| formula | space group | method | result |
|---|---|---|---|
| Ti₆MoRu₅ | Immm | r²SCAN | average Bader volume of Ti 9.3 Å3; average Bader volume of Mo 18.8 Å3; average Bader volume of Ru 20.0 Å3 |
| Ba₂SrZn₂ | P4/mbm | r²SCAN | average Bader volume of Ba 34.5 Å3; average Bader volume of Sr 36.1 Å3; average Bader volume of Zn 44.5 Å3 |
| C15H14O2 | P-1 | r2SCAN+rVV10 | average Bader volume of C 10.1 Å3; average Bader volume of H 6.2 Å3; average Bader volume of O 16.6 Å3 |
| Hf₄CoZn₃ | P4/mmm | r²SCAN | average Bader volume of Hf 16.0 Å3; average Bader volume of Co 18.1 Å3; average Bader volume of Zn 18.6 Å3 |
| V₂Si₄O₁₁ | P1̄ | r2SCAN+U | average Bader volume of V 8.8 Å3; average Bader volume of Si 2.7 Å3; average Bader volume of O 15.2 Å3 |
| V₄PtGa | Cmc2₁ | r²SCAN | average Bader volume of V 11.7 Å3; average Bader volume of Pt 20.6 Å3; average Bader volume of Ga 14.9 Å3 |
| NiPd₅Al₂ | Pbam | r²SCAN | average Bader volume of Ni 11.2 Å3; average Bader volume of Pd 17.5 Å3; average Bader volume of Al 6.6 Å3 |
| CsGdPo₂ | R3̄m | r2SCAN+rVV10 | average Bader volume of Cs 41.0 Å3; average Bader volume of Gd 20.1 Å3; average Bader volume of Po 53.5 Å3 |
| LaYSc₂ | Fm3̄m | r²SCAN | average Bader volume of La 32.2 Å3; average Bader volume of Y 24.5 Å3; average Bader volume of Sc 31.4 Å3 |
| CaYPd2 | Fm-3m | r²SCAN | average Bader volume of Ca 13.0 Å3; average Bader volume of Y 15.9 Å3; average Bader volume of Pd 28.1 Å3 |
| BaBiSb | Cmcm | r2SCAN+rVV10 | average Bader volume of Ba 28.3 Å3; average Bader volume of Bi 40.4 Å3; average Bader volume of Sb 38.9 Å3 |
| Ti₄NiInN₂ | P6̄m2 | r²SCAN | average Bader volume of Ti 9.8 Å3; average Bader volume of Ni 18.5 Å3; average Bader volume of In 23.7 Å3; average Bader volume of N 11.4 Å3 |
| Sr4Ag5Zn2 | P2/m | r²SCAN | average Bader volume of Sr 21.2 Å3; average Bader volume of Ag 31.9 Å3; average Bader volume of Zn 25.7 Å3 |
| InGa₃Sn₃ | P6₃/m | r²SCAN | average Bader volume of In 24.7 Å3; average Bader volume of Ga 19.6 Å3; average Bader volume of Sn 27.1 Å3 |
| Zr₆Al₂P | P6̄2m | r²SCAN | average Bader volume of Zr 18.7 Å3; average Bader volume of Al 24.6 Å3; average Bader volume of P 22.7 Å3 |
| PbWO₄I | C2/m | r2SCAN+rVV10 | average Bader volume of Pb 22.3 Å3; average Bader volume of W 11.7 Å3; average Bader volume of O 17.6 Å3; average Bader volume of I 42.9 Å3 |